Within r2SCAN, TaNi<sub>6</sub>Zn (P4/mmm) is found to have a worst-axis ρ<sub>0λ</sub> of 25.9 ×10⁻¹⁶ Ω m² and a spin polarisation of the current of 0.0 %.

Within r2SCAN, Ti<sub>4</sub>Zn<sub>5</sub>Al<sub>2</sub> (P2/m) is found to have a net spin moment of 0.00 Bohr magnetons per atom.

Within r2SCAN, LaHg<sub>2</sub> (P6/mmm) is found to have a width of the hyperbolic region of 0.00 eV and an average interband dielectric loss factor ε″ over the 800–2500 nm band of 30.

CaCoP (P2<sub>1</sub>3) was studied in r2SCAN, where its cobalt 3d occupation number per atom equals 8.2, its normalized first moment of the occupied Co 3d projected density of states about E<sub>F</sub> equals -1.51 eV, its phosphorus 3p occupation number per atom equals 4.2 and its normalized first moment of the occupied P 3p projected density of states about E<sub>F</sub> equals -3.96 eV.

NaIn<sub>5</sub>Br<sub>6</sub> (C2/m) was studied in r2SCAN+rVV10, where its EFG V<sub>zz</sub> (Na) equals 0.90 ×10²¹ V/m², its EFG asymmetry (Na) equals 0.30, its magnitude of C<sub>Q</sub>(Na) equals 2.26 MHz and its highest Na NQR frequency equals 1.15 MHz.

Within r2SCAN+U, Rb<sub>2</sub>Y<sub>2</sub>NpO<sub>6</sub> (C2/m) is found to have a magnitude of the Np spin magnetic moment with spin-orbit coupling of 2.46 μ_B.

Within r2SCAN+U+rVV10, KBiVBr<sub>6</sub> (P-31c) is found to have an effective density of states in the valence band at room temperature of 2.8e+20 per cm³, a separation of the two highest valence bands in the VBM spin channel of 0.00 eV and a separation of the valence-band edges of the two spin channels of 1.41 eV.

Within r2SCAN, ordered GeSe<sub>0.8</sub>S<sub>0.2</sub> (C2/m) is found to have an average QTAIM atomic volume of Ge of 17.7 Å^3, an average QTAIM atomic volume of Se of 26.1 Å^3 and an average QTAIM atomic volume of S of 23.8 Å^3.

Within r2SCAN, LaNiRhSn2 (P4/nmm) is found to have a rigidity modulus of 47.4 GPa, a modulus of elasticity of 124 GPa, a negative ratio of transverse to axial strain of 0.31, a D<sub>calc</sub> of 8.56 g/cm^3, an incompressibility K of 110 GPa and an elastic anisotropy (universal index) of 0.24.

Sc<sub>3</sub>Pd<sub>2</sub>Ge<sub>4</sub> (C2/m) was studied in r2SCAN, where its germanium 4p occupation number per atom equals 3.1 and its normalized first moment of the occupied Ge 4p projected density of states about E<sub>F</sub> equals -3.28 eV.

Within r2SCAN, Fe<sub>2</sub>Co<sub>13</sub> (P-1) is found to have a net spin moment of 1.95 Bohr magnetons per atom.

Within r2SCAN, La<sub>2</sub>AuSi<sub>2</sub> (C2/m) is found to have an intraband plasma frequency of 1.70 eV, a v<sub>F</sub>,rms of 2.43 ×10⁵ m/s, a product of resistivity and mean free path of 46.7 ×10⁻¹⁶ Ω m², an ω<sub>p</sub>,min of 1.62 eV, a maximum plasma frequency of 1.75 eV and a ρλ along the most favorable axis of 40.5 ×10⁻¹⁶ Ω m².

Ba2Ag2Ga3 (C2/m) was studied in r2SCAN, where its width of the hyperbolic region equals 0.00 eV and its average interband dielectric loss factor ε″ over the 800–2500 nm band equals 33.

CuAuTeSe<sub>3</sub> (P2<sub>1</sub>/m) was studied in r2SCAN, where its Cu 3d partial density of states at the Fermi level per eV per Cu atom equals 0.015, its Au 5d partial density of states at the Fermi level per eV per Au atom equals 0.009, its Te 5s partial density of states at the Fermi level per eV per Te atom equals 0.00, its Te 5p partial density of states at the Fermi level per eV per Te atom equals 0.029 and its Se 4p partial density of states at the Fermi level per eV per Se atom equals 0.015.

Within r2SCAN, Zr<sub>2</sub>VFe<sub>5</sub>B<sub>2</sub> (P4/mbm) is found to have an E<sub>form</sub> of -0.23 eV/atom.

Within r2SCAN, Sr3ZnGe2 (Pnma) is found to have a d<sub>NN</sub>(Zn–Ge) of 2.61 Å and a d<sub>NN</sub>(Sr–Ge) of 3.15 Å.